crystal, space group, system, functional, remark, result, experiment
β-Ga2O3, C2/m, "Mg on Ga's site next to S on O's site, charge +3, on the O site with 3 Ga at 1.84 to 1.94 Å and the Ga site with 6 O at 1.94 to 2.07 Å, atom: Mg with 5 O at 1.93 to 2.20 Å and 1 S at 2.50 Å, part of the defect", r2SCAN ΔSCF, "such values missed their lab check, which had only other elements; the frozen core may make Mg's shifts 10 to 20% too large", ΔEB(Mg 2p) relative to Mg_Ga (q = -1) 2.09 eV; initial-state Mg 2p binding-energy shift with respect to the Mg_Ga defect with charge -1 2.17 eV; final-state component of the Mg 2p CLS (vs. Mg_Ga with q = -1) -0.08 eV, -
gaseous NiH(dmap), -, name: (1-dimethylamino-2-propoxo)hydridonickel, r2SCAN-D4//ωB97X-D3(BJ), not checked against measurements; the ion is at best metastable, adiabatic IE 7.42 eV, -
amorphous 3:2:1 indium-gallium-zinc oxide, -, "Ga atom (bonded to 5 O; 2.69 Å from the defect) at an O vacancy holding one H (charge +1; as H on metal; the missing O was bonded to 2 In, 1 Ga and 1 Zn; nearest metals In at 2.0 Å, In at 2.1 Å, Ga at 2.7 Å, Zn at 2.9 Å and Zn at 3.0 Å)", r2SCAN, "not checked against measurements; a learned potential made the glass; without the cell's charged background, about 0.2 eV higher per unit of positive charge; with the core hole its sign may differ", initial-state Ga 1s core-level binding energy shift relative to the Ga average in the defect-free film -0.21 eV; change in the atom's initial-state Ga 1s binding energy on introducing the defect -0.24 eV, -
C, Fd-3m, "Mg on C's site next to a vacancy of C, charge -3, spin 1/2, about Ci symmetry", PBEsol on HSE06 geometries, not a gapped ground state in this method, total net spin on carbon atoms 0.97 electrons; total net spin on magnesium atoms 0.03 electrons, -
monoclinic HfO2, -, "Sn substitutional on Hf neighboring a N substitutional on O, charge +2, spin 1/2, on the O site with 3 Hf at a mean 2.08 Å, about C1 symmetry, nucleus: Hf with 6 O at 2.05 to 2.23 Å and 1 N at 2.24 Å, 2.24 Å from the atom with the most spin", PBEsol on HSE06 geometries, -, N↑ − N↓ in the atom's Voronoi cell -0.003 electrons, -
"α-Al2O3(0001), initially bare, with O replaced by 2 Cl at 5.1 per nm²", -, "recoil ejection of AlCl from the surface, kick along the outward normal to the group fragment of 1 Al and 1 Cl as a whole with ligands that it shared with its neighbours, which has 2 Al-O, 2 Al-Cl and 1 Cl-Al bonds to the surface and whose Al lies 4.32 Å below the highest atom, 1.37 nm² cell at 0 K, one trajectory after a recoil of 9.972 eV", r2SCAN molecular dynamics, "may be off, as the trajectory didn't conserve energy well", "θ of ejected AlCl3 (from the normal, on clearing the surface) 23 °; in-plane centre-of-mass kinetic energy of the AlCl3 group as it comes free 0.15 eV; KE_rot + KE_vib of AlCl3 as it clears the surface 0.88 eV; slab kinetic energy as AlCl3 clears the surface 2.80 eV; maximum slab-atom displacement d_max as the AlCl3 clears the surface 2.28 Å", -
amorphous 5:1:3 indium-gallium-zinc oxide, -, "In atom (with a share of the trapped electrons; neighbours O at 2.16, 2.18, 2.23 and 2.28 Å; nearest metal Ga at 2.86 Å; 2.08 Å from the defect) at an O vacancy holding one H (charge -1; as H on metal; the missing O was bonded to 2 In, 1 Ga and 1 Zn; nearest metals Ga at 1.8 Å, In at 2.1 Å, In at 2.2 Å, Zn at 2.2 Å and In at 3.5 Å)", r2SCAN, "such values missed their lab check, which had only other elements; a learned potential made the glass; it may ionize in a larger cell; metals trap two of the electrons, and in HSE06 such forms are almost never as stable as charge +1; the sign means little, as η is near 1", ¹¹⁵In quadrupole coupling C_Q (eQV_zz/h) -247 MHz; ηQ 1, -
magnesium interfacial diffusion at the coincidence-lattice interface of Cu(111) against O-terminated SiO2 α-quartz (0001), -, "matched at 4:1 surface cells, rotated by 0°, SiO2 strained by 2.8% and 2.8%", RPBE, the same calculation in r2SCAN missed its lab check; an idealized interface; the defect probably lies lower away from the interface, E(substitutional Mg) − E(most stable Mg state there) 1.05 eV, -
a-Ga-Zn-O (cation ratio Ga:Zn = 2:1), -, "O atom (bonded to 3 Ga and 1 Zn; 3.21 Å from the defect) at an O vacancy (charge 0; the missing O was bonded to 2 Ga and 1 Zn; nearest metals Zn at 1.3 Å, Ga at 1.6 Å, Ga at 2.8 Å, Ga at 3.2 Å and Ga at 3.5 Å)", LAK on r2SCAN geometries, such values missed their lab check; a learned potential made the glass; includes a lasting rearrangement of the glass, C_Q(¹⁷O) 2.42 MHz, -
the reaction HCOOH* → HCO* + OH* on Mo(321) precovered with 5.4 I per nm², -, 1.11 nm² cell, harmonic transition-state theory on rev-vdW-DF2, "this method missed its lab check on clean surfaces' barriers; the layer rearranges into a higher form than its reference, and a lower one may exist; any barrier to entering the layer is left out", decadic logarithm of the reactive sticking coefficient at 300 °C in the absence of blocking by the layer -3.4, -
interstitial H near the interface of Si3N4 on Si(111), -, "4.1 Å into the Si from interface 2, bonded to 2 Si at charge +1, bonded to 1 Si at charge -1", HSE06, one site in one model; its depth differs with its charge; this method missed its lab check, "effective electron correlation energy, U_eff, of the defect in charge state 0 0.10 eV", -
intermediate in the gas-phase exchange of ligands between SnCl2 and Ga(CH3)3 to give Sn(CH3)Cl and Ga(CH3)2Cl, -, "singlet, with both the old and the new bonds", ωB97X-D3(BJ), -, gallium–chlorine distance for the bond that the reaction forms 2.44 Å; Ga–Cl Mayer BO (bond made in the reaction) 0.42, -
4H-SiC, "P6_3mc, no. 186", "Zr substitutional on Si, 4H polytype, quasi-cubic (k) Si site, neutral", PBEsol (partly with r2SCAN force constants) + T-matrix, "not checked against measurements; from a small supercell, whose images affect the defect strongly", "lowest frequency of resonant phonon scattering, identified from phase shifts, sharp or broad 4.0 THz", -
Ni2Si, "Pnma, no. 62", -, r2SCAN, -, formation energy per atom -0.53 eV atom⁻¹, "formation enthalpy -132 kJ/mol (anti-PbCl2 type, low-temperature form, 298 K)"
bare Rh(111), -, "Cl atom (bonded to W, and to Rh of the surface; one of 2 alike) of intact adsorbed WCl6, coverage 1.01 per nm²", PBEsol ΔSCF on r2SCAN+rVV10 geometries, "its lab check passed, but had no case like this; at best metastable, as a reacted form is lower", "Cl 2p3/2 binding energy (referenced to the Fermi level, calibrated to one measured line) 198.61 eV", -
c-BN, -, "H interstitial defect neighboring a Mg substitutional on B, in its lowest form at each charge", HSE06, not checked against measurements, "relaxation volume ΔV_rel of the -2 charge state, Fermi energy at the valence band edge 14.8 Å3; charge-state -2 relaxation volume, Fermi level pinned to the conduction band edge 13.8 Å3; min. slope of formation energy vs. (001) biaxial tensile strain across orientational variants of the defect, q = -2, EF = VBM -595 meV/%; maximum dE_f/dε over defect orientations for biaxial tensile strain in the (001) plane, q = -2, EF at the VBM -561 meV/%; strain sensitivity of the defect formation energy under [110] uniaxial tensile stress, signed minimum over orientations (q = -2, Fermi level at VBM) -318 meV/%; strain coefficient of the formation energy (tension positive) for uniaxial loading along [110] with free lateral relaxation, most positive over orientations, charge -2, Fermi level at EV -278 meV/%", -
the aqueous cleavage of the In-As bond of In(OH)2(H2O)-AsH2 (a cluster model of InAs) by OH⁻, -, "no further explicit waters, etchant at 1 mol/L, hydrolysis", r2SCAN-D4/SMD//B3LYP-D4, "this method missed its lab check; the metal has fewer neighbors than in many solids, so may react far more easily than its film; the metal may hold too few waters; with so few waters the barrier may be far off; ωB97M-V's barriers on metals are below measured ones", Gibbs free energy of activation ΔG‡ at 25 °C for the greatest climb from the reactants or any previously reached minimum 101.9 kJ mol⁻¹; lg(k/s⁻¹) per bond from Eyring theory at 25 °C and c(etchant) = 1 mol/L -5.1, -
O3 adsorbed on α-cristobalite SiO2(101) with 4.9 NH2 per nm², -, "coverage 0.61 per nm², reacted: split into NOH2 (with NH2 from the surface, unbound) and O2 (on Si), 1 O-O bond opened", ωB97M-V//r2SCAN+rVV10, "not checked against measurements; the surface is metastable, as it has a lower form; other products may be lower", reactive adsorption energy relative to the gas-phase molecule (negative = exothermic) -1.17 eV, -
GaP (F-43m) with C on 6.25% of the Ga sites (1.5×10²¹ cm⁻³), -, "periodic array of neutral dopants, at the undoped r2SCAN lattice, no spin-orbit coupling", HSE06 on r2SCAN geometries, not checked against measurements, L-valley offset from the conduction band edge in the undoped material 0.238 eV; Γ-valley offset from the conduction band edge in the undoped material 0.505 eV, -
"TS3, aqueous H2O2 attack on the Sn-O bond of Sn(OH)2F-OSn(OH)3 (SnO2 cluster), O-O bond of H2O2 retained", -, "3 further explicit waters, etchant at 1 mol/L, a path on which the metal first binds the new group; at this point: Sn-O breaks and H transfer", ωB97M-V/SMD//B3LYP-D4, -, Sn–O(leaving group) Wiberg bond index 0.03; IAO charge on the central Sn atom 1.99 e; IAO charge q(O) of the leaving atom -0.88 e, -
wurtzite GaN, P63mc, "Be on Ga's site next to Fe on Ga's site, charge -1, spin 5/2, about C1 symmetry, nucleus: Fe with 4 N at 1.95 to 1.99 Å, part of the defect and with the most spin", HSE06, -, N↑ − N↓ in the atom's Voronoi cell 4.134 electrons; s-orbital spin population in the atom's PAW sphere 0.018 electrons; PAW-sphere p spin population of the atom 0.090 electrons; d-orbital spin population in the atom's PAW sphere 3.932 electrons, -
substitutional Mn on Ni sites at the NiAl(110)/3C-SiC(111) interface (Si-terminated SiC), -, "one solute atom per 1.16 nm², matched at 10:14 surface cells, rotated by 10.9°, SiC strained by 1.4% and -0.6%", PBEsol, "not checked against measurements; an idealized interface, with no sites tried inside the SiC", "segregation energy at the most stable site, relative to a substitutional site in bulk NiAl (negative = favorable segregation) -0.91 eV", -
reaction Si3H8* → SiH3SiH2* + SiH3* on Si-terminated tetragonal WSi2(112) precovered with 4.0 N(CH3)2 per nm², -, 1.24 nm² cell, rev-vdW-DF2, not checked against measurements, "energy change of the surface reaction, each species adsorbed on its own -0.59 eV", -
gas-phase proton-transfer reaction Si(CH3)4 + HBr → SiBr(CH3)3 + CH4, -, -, ωB97X-D3(BJ), -, "entropy of activation at 298 K with respect to the free reactants (singlet channel, 1 bar standard state) -130.6 J/(mol K); ZPE correction to the singlet barrier height measured from the isolated reactants 10.9 kJ mol⁻¹", -